| Crystal | Space group | Case | Theory | Result |
|---|---|---|---|---|
| Mg₅Rh₂Ir | #139 | 193Ir Mössbauer spectrum | r2SCAN | iridium quadrupole splitting Δ 1.86 mm/s; electric field gradient V_zz at Ir 12.0 ×10²¹ V/m²; electric field gradient asymmetry η at the iridium nucleus 0.00 |
| NiIrCu2 | C2/m | 193Ir Mössbauer spectrum | r2SCAN | iridium quadrupole splitting Δ 1.07 mm/s; electric field gradient V_zz at Ir 6.41 ×10²¹ V/m²; electric field gradient asymmetry η at the iridium nucleus 0.73 |
| Ca5Au | Pnma | 197Au Mössbauer spectrum | r2SCAN | gold quadrupole splitting Δ -1.71 mm/s; electric field gradient V_zz at Au -15.3 ×10²¹ V/m²; electric field gradient asymmetry η at the gold nucleus 0.56 |
| Ir₂ZnAl₈ | #12 | 193Ir Mössbauer spectrum | r2SCAN | iridium quadrupole splitting Δ 1.08 mm/s; electric field gradient V_zz at Ir 6.88 ×10²¹ V/m²; electric field gradient asymmetry η at the iridium nucleus 0.37 |
| Fe₄CoIr | #12 | 193Ir Mössbauer spectrum | r2SCAN | iridium quadrupole splitting Δ -0.27 mm/s; electric field gradient V_zz at Ir -1.63 ×10²¹ V/m²; electric field gradient asymmetry η at the iridium nucleus 0.73 |
| Y₃Ir₂Cu₂Si₄ | #71 | 193Ir Mössbauer spectrum | r2SCAN | iridium quadrupole splitting Δ 0.91 mm/s; electric field gradient V_zz at Ir 5.89 ×10²¹ V/m²; electric field gradient asymmetry η at the iridium nucleus 0.08 |
| PtAu₂Sn₃ | #167 | 197Au Mössbauer spectrum | r2SCAN | gold quadrupole splitting Δ -1.80 mm/s; electric field gradient V_zz at Au -17.0 ×10²¹ V/m²; electric field gradient asymmetry η at the gold nucleus 0.00 |
| Sc₄AuSiN | #63 | 197Au Mössbauer spectrum | r2SCAN | gold quadrupole splitting Δ 5.39 mm/s; electric field gradient V_zz at Au 50.4 ×10²¹ V/m²; electric field gradient asymmetry η at the gold nucleus 0.22 |
| Co₂IrPd | #123 | 193Ir Mössbauer spectrum | r2SCAN | iridium quadrupole splitting Δ 0.38 mm/s; electric field gradient V_zz at Ir 2.44 ×10²¹ V/m²; electric field gradient asymmetry η at the iridium nucleus 0.00 |
| Pd₂CuAu | #123 | 197Au Mössbauer spectrum | r2SCAN | gold quadrupole splitting Δ 0.04 mm/s; electric field gradient V_zz at Au 0.40 ×10²¹ V/m²; electric field gradient asymmetry η at the gold nucleus 0.00 |
| Mg₂AgAuGa | #11 | 197Au Mössbauer spectrum | r2SCAN | gold quadrupole splitting Δ 1.21 mm/s; electric field gradient V_zz at Au 11.4 ×10²¹ V/m²; electric field gradient asymmetry η at the gold nucleus 0.11 |
| Sr3IrIn3 | C2/m | 193Ir Mössbauer spectrum | r2SCAN | iridium quadrupole splitting Δ -2.38 mm/s; electric field gradient V_zz at Ir -15.4 ×10²¹ V/m²; electric field gradient asymmetry η at the iridium nucleus 0.12 |
| Mg2IrPt | P4/mmm | 193Ir Mössbauer spectrum | r2SCAN | iridium quadrupole splitting Δ 0.77 mm/s; electric field gradient V_zz at Ir 4.99 ×10²¹ V/m²; electric field gradient asymmetry η at the iridium nucleus 0.00 |
| NiAs-type IrSn | #194 | 193Ir Mössbauer spectrum | r2SCAN | iridium quadrupole splitting Δ -5.21 mm/s; electric field gradient V_zz at Ir -33.8 ×10²¹ V/m²; electric field gradient asymmetry η at the iridium nucleus 0.00 |
| AuSbS2 | R-3m | 197Au Mössbauer spectrum | r2SCAN+rVV10 | gold quadrupole splitting Δ -4.88 mm/s; electric field gradient V_zz at Au -46.0 ×10²¹ V/m²; electric field gradient asymmetry η at the gold nucleus 0.00 |
| Ag2AuZn2 | Immm | 197Au Mössbauer spectrum | r2SCAN | gold quadrupole splitting Δ -0.82 mm/s; electric field gradient V_zz at Au -7.73 ×10²¹ V/m²; electric field gradient asymmetry η at the gold nucleus 0.03 |
| Ca4IrCu | C2/c | 193Ir Mössbauer spectrum | r2SCAN | iridium quadrupole splitting Δ -4.64 mm/s; electric field gradient V_zz at Ir -29.9 ×10²¹ V/m²; electric field gradient asymmetry η at the iridium nucleus 0.17 |
| SrAuAl | #198 | 197Au Mössbauer spectrum | r2SCAN | gold quadrupole splitting Δ 3.64 mm/s; electric field gradient V_zz at Au 34.3 ×10²¹ V/m²; electric field gradient asymmetry η at the gold nucleus 0.00 |
| ThIrIn₅ | #123 | 193Ir Mössbauer spectrum | r2SCAN | iridium quadrupole splitting Δ 0.22 mm/s; electric field gradient V_zz at Ir 1.43 ×10²¹ V/m²; electric field gradient asymmetry η at the iridium nucleus 0.00 |
| Sc₃AuC | #140 | 197Au Mössbauer spectrum | r2SCAN | gold quadrupole splitting Δ -0.57 mm/s; electric field gradient V_zz at Au -5.37 ×10²¹ V/m²; electric field gradient asymmetry η at the gold nucleus 0.00 |
| La4Au2In5 | P2/m | 197Au Mössbauer spectrum | r2SCAN | gold quadrupole splitting Δ 2.78 mm/s; electric field gradient V_zz at Au 25.9 ×10²¹ V/m²; electric field gradient asymmetry η at the gold nucleus 0.24 |
| MgAu₂ | #63 | 197Au Mössbauer spectrum | r2SCAN | gold quadrupole splitting Δ -1.10 mm/s; electric field gradient V_zz at Au -10.4 ×10²¹ V/m²; electric field gradient asymmetry η at the gold nucleus 0.07 |
| Ba₅AgAu | #11 | 197Au Mössbauer spectrum | r2SCAN | gold quadrupole splitting Δ -1.75 mm/s; electric field gradient V_zz at Au -16.4 ×10²¹ V/m²; electric field gradient asymmetry η at the gold nucleus 0.14 |
| ScAu₂Zn₂Ga₂ | #166 | 197Au Mössbauer spectrum | r2SCAN | gold quadrupole splitting Δ 0.97 mm/s; electric field gradient V_zz at Au 9.11 ×10²¹ V/m²; electric field gradient asymmetry η at the gold nucleus 0.00 |
| PrAuSn | #186 | 197Au Mössbauer spectrum | r2SCAN | gold quadrupole splitting Δ 1.16 mm/s; electric field gradient V_zz at Au 10.9 ×10²¹ V/m²; electric field gradient asymmetry η at the gold nucleus 0.00 |
| Y₆AuSe₂S₃ | #12 | 197Au Mössbauer spectrum | r2SCAN | gold quadrupole splitting Δ -0.42 mm/s; electric field gradient V_zz at Au -3.88 ×10²¹ V/m²; electric field gradient asymmetry η at the gold nucleus 0.28 |
| type-I clathrate Ba₄Au₃Si₂₀ | - | 197Au Mössbauer spectrum | r2SCAN | gold quadrupole splitting Δ -0.18 mm/s; electric field gradient V_zz at Au -1.71 ×10²¹ V/m²; electric field gradient asymmetry η at the gold nucleus 0.00 |
| Ag₃Au₄In | #139 | 197Au Mössbauer spectrum | r2SCAN | gold quadrupole splitting Δ 0.62 mm/s; electric field gradient V_zz at Au 5.08 ×10²¹ V/m²; electric field gradient asymmetry η at the gold nucleus 0.98 |
| Mg₂PtIrO₈ | #65 | 193Ir Mössbauer spectrum | r2SCAN | iridium quadrupole splitting Δ -3.06 mm/s; electric field gradient V_zz at Ir -19.8 ×10²¹ V/m²; electric field gradient asymmetry η at the iridium nucleus 0.10 |
| VFeIr2 | P4/mmm | 193Ir Mössbauer spectrum | r2SCAN | iridium quadrupole splitting Δ 1.68 mm/s; electric field gradient V_zz at Ir 10.6 ×10²¹ V/m²; electric field gradient asymmetry η at the iridium nucleus 0.38 |
| Sc₃Pt₂Au | #123 | 197Au Mössbauer spectrum | r2SCAN | gold quadrupole splitting Δ 0.24 mm/s; electric field gradient V_zz at Au 2.24 ×10²¹ V/m²; electric field gradient asymmetry η at the gold nucleus 0.00 |
| Mg₃VIr₄ | #123 | 193Ir Mössbauer spectrum | r2SCAN | iridium quadrupole splitting Δ -0.60 mm/s; electric field gradient V_zz at Ir -3.48 ×10²¹ V/m²; electric field gradient asymmetry η at the iridium nucleus 0.86 |